the gas-phase oxidative addition Ru(COD)(CO)2 + SiH2Cl2 → RuH(SiHCl2)(COD)(CO)2 (cod: 1,5-cyclooctadiene) was studied in r2SCAN-D4//ωB97X-D3(BJ) (remark: the same calculation in ωB97M-V missed its lab check on activation energies), where its enthalpy of activation at 298 K (singlet pathway, from separated reactants) equals -14.0 kJ/mol.

the protolytic elimination of HF from WF6 + HBr to form WBrF5 in the gas phase was studied in CCSD(T)//ωB97X-D3(BJ) (remark: the same calculation in ωB97M-V missed its lab check on activation energies; part of the path wasn't followed, so the barrier may be higher; its basis overbinds saddles with such heavy atoms, so the barrier is probably too low), where its enthalpy of activation at 298 K (singlet pathway, from separated reactants) equals 110.1 kJ/mol.

the gas-phase protolysis NbCl2F3 + HCl → NbCl3F2 + HF was studied in r2SCAN-D4//ωB97X-D3(BJ) (remark: the same calculation in ωB97M-V missed its lab check on activation energies; the saddle lies below the separated products), where its enthalpy of activation at 298 K (singlet pathway, from separated reactants) equals 12.0 kJ/mol.

Within r2SCAN-D4//ωB97X-D3(BJ), the protolytic elimination of HBr from WBr4F + HF to form WBr3F2 in the gas phase (remark: the same calculation in ωB97M-V missed its lab check on activation energies; strong spin-orbit coupling is left out) is found to have a Δ‡H at 298 K (doublet PES, referenced to separated reactants) of -7.7 kJ/mol.